{"compound": "Al3Ta", "space_group": "I4/mmm", "system": "TiAl3-type (D0_22), 0.2 at.% Ta-rich", "method": "r2SCAN + transition-state theory with r2SCAN vibrations", "remark": "this method missed its lab check on diffusion in compounds; a lower path may exist", "E_a(D_f.u., ⊥ c, 300 °C) for net transport of whole formula units, non-tracer [eV]": 2.56, "log10 of the mass-transport (not tracer) diffusion coefficient of whole formula units in cm²/s at 100 °C in the basal plane": -38.5, "log10 of the mass-transport (not tracer) diffusion coefficient of whole formula units in cm²/s at 300 °C in the basal plane": -26.4, "log10 of the mass-transport (not tracer) diffusion coefficient of whole formula units in cm²/s at 400 °C in the basal plane": -23.1, "pre-exponential factor of the net-transport (non-tracer) diffusion coefficient of whole formula units in the basal plane [cm²/s]": 0.0001, "basal-plane activation volume for net diffusive transport of whole formula units (not tracer diffusion) [atomic volumes]": 0.82}
{"compound": "Al3Zr", "space_group": "I4/mmm", "system": "D0_23 structure, 0.2 at.% excess Zr", "method": "RPBE + transition-state theory with r2SCAN vibrations", "remark": "the same calculation in r2SCAN missed its lab check on diffusion in compounds; may not be converged with the cell's size; a lower path may exist", "E_a of the formula-unit net-transport diffusivity (not tracer) at 300 °C, ∥ c [eV]": 3.09, "lg(D_∥c/(cm²/s)) for net, non-tracer transport of complete formula units, T = 100 °C": -44.2, "lg(D_∥c/(cm²/s)) for net, non-tracer transport of complete formula units, T = 300 °C": -29.6, "lg(D_∥c/(cm²/s)) for net, non-tracer transport of complete formula units, T = 400 °C": -25.6}
{"compound": "NiSi", "space_group": "Pnma", "system": "Ni-rich by 0.2 at.%", "method": "r2SCAN + transition-state theory with r2SCAN vibrations", "remark": "this method missed its lab check on diffusion in compounds; a lower path may exist", "activation energy for net-transport (non-tracer) diffusion of whole formula units along the b axis at 300 °C [eV]": 1.39, "lg(D_∥b/(cm²/s)) for net, non-tracer transport of complete formula units, T = 100 °C": -24.4, "lg(D_∥b/(cm²/s)) for net, non-tracer transport of complete formula units, T = 300 °C": -17.5, "lg(D_∥b/(cm²/s)) for net, non-tracer transport of complete formula units, T = 400 °C": -15.8, "Arrhenius prefactor for net mass transport of formula units along [010], non-tracer diffusivity [cm²/s]": 5e-06, "ΔV* of the net-transport diffusivity of whole formula units (not tracer), along b [atomic volumes]": 0.73}
{"compound": "Al2La", "space_group": "Fd-3m", "system": "at stoichiometry", "method": "RPBE + transition-state theory with r2SCAN vibrations", "remark": "the same calculation in r2SCAN missed its lab check on diffusion in compounds; a lower path may exist", "activation energy for net-transport (non-tracer) diffusion of whole formula units at 300 °C [eV]": 2.09, "common logarithm of the net-transport formula-unit diffusivity (not a tracer diffusivity) in cm²/s at 100 °C": -29.8, "common logarithm of the net-transport formula-unit diffusivity (not a tracer diffusivity) in cm²/s at 300 °C": -20.0, "common logarithm of the net-transport formula-unit diffusivity (not a tracer diffusivity) in cm²/s at 400 °C": -17.3}
{"compound": "RhSi", "space_group": "Pnma", "system": "stoichiometric crystal", "method": "r2SCAN + transition-state theory with r2SCAN vibrations", "remark": "this method missed its lab check on diffusion in compounds; a lower path may exist", "E_a(D_f.u., ∥ a, 300 °C) for net transport of whole formula units, non-tracer [eV]": 4.83, "common logarithm of the a-axis net-transport diffusivity (not the tracer value) of whole formula units in cm²/s at 100 °C": -64.6, "common logarithm of the a-axis net-transport diffusivity (not the tracer value) of whole formula units in cm²/s at 300 °C": -41.9, "common logarithm of the a-axis net-transport diffusivity (not the tracer value) of whole formula units in cm²/s at 400 °C": -35.6, "pre-exponential D_0 of the net-transport diffusivity of entire formula units in the a direction (not a tracer diffusivity) [cm²/s]": 4, "activation volume for net-transport (non-tracer) diffusion of whole formula units along the a axis [atomic volumes]": 0.98}
{"compound": "HfSi2", "space_group": "Cmcm", "system": "0.2 at.% excess Hf", "method": "PBEsol + transition-state theory with r2SCAN vibrations", "remark": "the same calculation in r2SCAN missed its lab check on diffusion in compounds; a lower path may exist", "activation energy for net-transport (non-tracer) diffusion of whole formula units along the b axis at 300 °C [eV]": 2.68, "lg(D_∥b/(cm²/s)) for net, non-tracer transport of complete formula units, T = 100 °C": -42.2, "lg(D_∥b/(cm²/s)) for net, non-tracer transport of complete formula units, T = 300 °C": -29.6, "lg(D_∥b/(cm²/s)) for net, non-tracer transport of complete formula units, T = 400 °C": -26.1}
{"compound": "Al3Ti", "space_group": "I4/mmm", "system": "TiAl3-type (D0_22), 0.2 at.% Ti-rich", "method": "PBEsol + transition-state theory with r2SCAN vibrations", "remark": "the same calculation in r2SCAN missed its lab check on diffusion in compounds; a lower path may exist", "E_a of the formula-unit net-transport diffusivity (not tracer) at 300 °C, ∥ c [eV]": 3.51, "lg(D_∥c/(cm²/s)) for net, non-tracer transport of complete formula units, T = 100 °C": -49.2, "lg(D_∥c/(cm²/s)) for net, non-tracer transport of complete formula units, T = 300 °C": -32.6, "lg(D_∥c/(cm²/s)) for net, non-tracer transport of complete formula units, T = 400 °C": -28.0}
{"compound": "Mo5Si3", "space_group": "I4/mcm", "system": "at stoichiometry", "method": "RPBE + transition-state theory with r2SCAN vibrations", "remark": "the same calculation in r2SCAN missed its lab check on diffusion in compounds; a lower path may exist", "E_a of the formula-unit net-transport diffusivity (not tracer) at 300 °C, ∥ c [eV]": 2.95, "lg(D_∥c/(cm²/s)) for net, non-tracer transport of complete formula units, T = 100 °C": -40.6, "lg(D_∥c/(cm²/s)) for net, non-tracer transport of complete formula units, T = 300 °C": -26.7, "lg(D_∥c/(cm²/s)) for net, non-tracer transport of complete formula units, T = 400 °C": -22.9}
{"compound": "Al3Nb", "space_group": "I4/mmm", "system": "TiAl3-type (D0_22), 0.2 at.% Al-rich", "method": "PBEsol + transition-state theory with r2SCAN vibrations", "remark": "the same calculation in r2SCAN missed its lab check on diffusion in compounds; leaves out a mechanism that could be faster; a lower path may exist", "E_a(D_f.u., ⊥ c, 300 °C) for net transport of whole formula units, non-tracer [eV]": 4.36, "log10 of the mass-transport (not tracer) diffusion coefficient of whole formula units in cm²/s at 100 °C in the basal plane": -60.1, "log10 of the mass-transport (not tracer) diffusion coefficient of whole formula units in cm²/s at 300 °C in the basal plane": -39.6, "log10 of the mass-transport (not tracer) diffusion coefficient of whole formula units in cm²/s at 400 °C in the basal plane": -33.9}
{"compound": "Al5W", "space_group": "P6322", "system": "at stoichiometry", "method": "r2SCAN + transition-state theory with r2SCAN vibrations", "remark": "this method missed its lab check on diffusion in compounds; a lower path may exist", "E_a of the formula-unit net-transport diffusivity (not tracer) at 300 °C, ∥ c [eV]": 5.34, "lg(D_∥c/(cm²/s)) for net, non-tracer transport of complete formula units, T = 100 °C": -70.4, "lg(D_∥c/(cm²/s)) for net, non-tracer transport of complete formula units, T = 300 °C": -45.2, "lg(D_∥c/(cm²/s)) for net, non-tracer transport of complete formula units, T = 400 °C": -38.2, "frequency factor D_0 for net mass transport of complete formula units along [001], not tracer diffusion [cm²/s]": 60, "ΔV* of the net-transport diffusivity of whole formula units (not tracer), along c [atomic volumes]": 0.46}
{"compound": "Os2Al3", "space_group": "I4/mmm", "system": "Os-rich by 0.2 at.%", "method": "PBEsol + transition-state theory with r2SCAN vibrations", "remark": "the same calculation in r2SCAN missed its lab check on diffusion in compounds; a lower path may exist; uses lower magnetic states in which it wasn't relaxed", "E_a of the formula-unit net-transport diffusivity (not tracer) at 300 °C, ∥ c [eV]": 4.08, "lg(D_∥c/(cm²/s)) for net, non-tracer transport of complete formula units, T = 100 °C": -56.8, "lg(D_∥c/(cm²/s)) for net, non-tracer transport of complete formula units, T = 300 °C": -37.6, "lg(D_∥c/(cm²/s)) for net, non-tracer transport of complete formula units, T = 400 °C": -32.2}
{"compound": "Ru2Si", "space_group": "Pnma", "system": "at stoichiometry", "method": "RPBE + transition-state theory with r2SCAN vibrations", "remark": "the same calculation in r2SCAN missed its lab check on diffusion in compounds; a lower path may exist", "activation energy for net-transport (non-tracer) diffusion of whole formula units along the b axis at 300 °C [eV]": 3.37, "lg(D_∥b/(cm²/s)) for net, non-tracer transport of complete formula units, T = 100 °C": -46.1, "lg(D_∥b/(cm²/s)) for net, non-tracer transport of complete formula units, T = 300 °C": -30.3, "lg(D_∥b/(cm²/s)) for net, non-tracer transport of complete formula units, T = 400 °C": -25.9}
{"compound": "Ni5Al3", "space_group": "Cmmm", "system": "off-stoichiometric with 0.2 at% extra Al, axes chosen so that a < b", "method": "PBEsol + transition-state theory with r2SCAN vibrations", "remark": "the same calculation in r2SCAN missed its lab check on diffusion in compounds; a lower path may exist", "activation energy for net-transport (non-tracer) diffusion of whole formula units along the b axis at 300 °C [eV]": 3.04, "lg(D_∥b/(cm²/s)) for net, non-tracer transport of complete formula units, T = 100 °C": -43.7, "lg(D_∥b/(cm²/s)) for net, non-tracer transport of complete formula units, T = 300 °C": -29.4, "lg(D_∥b/(cm²/s)) for net, non-tracer transport of complete formula units, T = 400 °C": -25.4}
{"compound": "TaSi2", "space_group": "P6222", "system": "0.2 at.% excess Si", "method": "PBEsol + transition-state theory with r2SCAN vibrations", "remark": "the same calculation in r2SCAN missed its lab check on diffusion in compounds; a lower path may exist", "E_a(D_f.u., ⊥ c, 300 °C) for net transport of whole formula units, non-tracer [eV]": 5.02, "log10 of the mass-transport (not tracer) diffusion coefficient of whole formula units in cm²/s at 100 °C in the basal plane": -69.8, "log10 of the mass-transport (not tracer) diffusion coefficient of whole formula units in cm²/s at 300 °C in the basal plane": -46.3, "log10 of the mass-transport (not tracer) diffusion coefficient of whole formula units in cm²/s at 400 °C in the basal plane": -39.7}
{"compound": "Al3Ni", "space_group": "Pnma", "system": "Al-rich by 0.2 at.%", "method": "PBEsol + transition-state theory with r2SCAN vibrations", "remark": "the same calculation in r2SCAN missed its lab check on diffusion in compounds; leaves out a mechanism that could be faster; a lower path may exist", "activation energy for net-transport (non-tracer) diffusion of whole formula units along the b axis at 300 °C [eV]": 2.27, "lg(D_∥b/(cm²/s)) for net, non-tracer transport of complete formula units, T = 100 °C": -32.7, "lg(D_∥b/(cm²/s)) for net, non-tracer transport of complete formula units, T = 300 °C": -22.0, "lg(D_∥b/(cm²/s)) for net, non-tracer transport of complete formula units, T = 400 °C": -19.0}
{"compound": "LuSi", "space_group": "Cmcm", "system": "at stoichiometry", "method": "PBEsol + transition-state theory with r2SCAN vibrations", "remark": "the same calculation in r2SCAN missed its lab check on diffusion in compounds; a lower path may exist", "E_a(D_f.u., ∥ a, 300 °C) for net transport of whole formula units, non-tracer [eV]": 4.55, "common logarithm of the a-axis net-transport diffusivity (not the tracer value) of whole formula units in cm²/s at 100 °C": -61.8, "common logarithm of the a-axis net-transport diffusivity (not the tracer value) of whole formula units in cm²/s at 300 °C": -40.3, "common logarithm of the a-axis net-transport diffusivity (not the tracer value) of whole formula units in cm²/s at 400 °C": -34.4}
{"compound": "ZrAl", "space_group": "Cmcm", "system": "0.2 at.% excess Zr", "method": "PBEsol + transition-state theory with r2SCAN vibrations", "remark": "the same calculation in r2SCAN missed its lab check on diffusion in compounds; a lower path may exist", "E_a(D_f.u., ∥ a, 300 °C) for net transport of whole formula units, non-tracer [eV]": 3.46, "common logarithm of the a-axis net-transport diffusivity (not the tracer value) of whole formula units in cm²/s at 100 °C": -47.1, "common logarithm of the a-axis net-transport diffusivity (not the tracer value) of whole formula units in cm²/s at 300 °C": -30.7, "common logarithm of the a-axis net-transport diffusivity (not the tracer value) of whole formula units in cm²/s at 400 °C": -26.2}
{"compound": "ZrSi", "space_group": "Cmcm", "system": "0.2 at.% excess Zr", "method": "RPBE + transition-state theory with r2SCAN vibrations", "remark": "the same calculation in r2SCAN missed its lab check on diffusion in compounds; a lower path may exist", "activation energy for net-transport (non-tracer) diffusion of whole formula units along the b axis at 300 °C [eV]": 5.05, "lg(D_∥b/(cm²/s)) for net, non-tracer transport of complete formula units, T = 100 °C": -69.0, "lg(D_∥b/(cm²/s)) for net, non-tracer transport of complete formula units, T = 300 °C": -45.1, "lg(D_∥b/(cm²/s)) for net, non-tracer transport of complete formula units, T = 400 °C": -38.5}
{"compound": "CuAl", "space_group": "C2/m", "system": "stoichiometric composition, β = 125°", "method": "PBEsol + transition-state theory with r2SCAN vibrations", "remark": "the same calculation in r2SCAN missed its lab check on diffusion in compounds; leaves out a mechanism that could be faster; a lower path may exist", "activation energy for net-transport (non-tracer) diffusion of whole formula units along the b axis at 300 °C [eV]": 1.74, "lg(D_∥b/(cm²/s)) for net, non-tracer transport of complete formula units, T = 100 °C": -24.7, "lg(D_∥b/(cm²/s)) for net, non-tracer transport of complete formula units, T = 300 °C": -16.6, "lg(D_∥b/(cm²/s)) for net, non-tracer transport of complete formula units, T = 400 °C": -14.3}
{"compound": "Ru2Al3", "space_group": "I4/mmm", "system": "stoichiometric crystal", "method": "PBEsol + transition-state theory with r2SCAN vibrations", "remark": "the same calculation in r2SCAN missed its lab check on diffusion in compounds; uses lower magnetic states in which it wasn't relaxed; a lower path may exist", "E_a(D_f.u., ⊥ c, 300 °C) for net transport of whole formula units, non-tracer [eV]": 4.50, "log10 of the mass-transport (not tracer) diffusion coefficient of whole formula units in cm²/s at 100 °C in the basal plane": -61.1, "log10 of the mass-transport (not tracer) diffusion coefficient of whole formula units in cm²/s at 300 °C in the basal plane": -39.9, "log10 of the mass-transport (not tracer) diffusion coefficient of whole formula units in cm²/s at 400 °C in the basal plane": -34.1}
{"compound": "Ni2Si", "space_group": "Pnma", "system": "0.2 at.% excess Si", "method": "PBEsol + transition-state theory with r2SCAN vibrations", "remark": "the same calculation in r2SCAN missed its lab check on diffusion in compounds; a lower path may exist", "E_a(D_f.u., ∥ a, 300 °C) for net transport of whole formula units, non-tracer [eV]": 1.47, "common logarithm of the a-axis net-transport diffusivity (not the tracer value) of whole formula units in cm²/s at 100 °C": -24.5, "common logarithm of the a-axis net-transport diffusivity (not the tracer value) of whole formula units in cm²/s at 300 °C": -17.3, "common logarithm of the a-axis net-transport diffusivity (not the tracer value) of whole formula units in cm²/s at 400 °C": -15.5}
{"compound": "Al3Sc", "space_group": "Pm-3m", "system": "stoichiometric crystal", "method": "PBEsol + transition-state theory with r2SCAN vibrations", "remark": "the same calculation in r2SCAN missed its lab check on diffusion in compounds; a lower path may exist", "activation energy for net-transport (non-tracer) diffusion of whole formula units at 300 °C [eV]": 3.97, "common logarithm of the net-transport formula-unit diffusivity (not a tracer diffusivity) in cm²/s at 100 °C": -52.4, "common logarithm of the net-transport formula-unit diffusivity (not a tracer diffusivity) in cm²/s at 300 °C": -33.7, "common logarithm of the net-transport formula-unit diffusivity (not a tracer diffusivity) in cm²/s at 400 °C": -28.5}
{"compound": "Al3Lu", "space_group": "Pm-3m", "system": "0.2 at.% excess Lu", "method": "RPBE + transition-state theory with r2SCAN vibrations", "remark": "the same calculation in r2SCAN missed its lab check on diffusion in compounds; a lower path may exist", "activation energy for net-transport (non-tracer) diffusion of whole formula units at 300 °C [eV]": 1.45, "common logarithm of the net-transport formula-unit diffusivity (not a tracer diffusivity) in cm²/s at 100 °C": -23.0, "common logarithm of the net-transport formula-unit diffusivity (not a tracer diffusivity) in cm²/s at 300 °C": -16.1, "common logarithm of the net-transport formula-unit diffusivity (not a tracer diffusivity) in cm²/s at 400 °C": -14.3}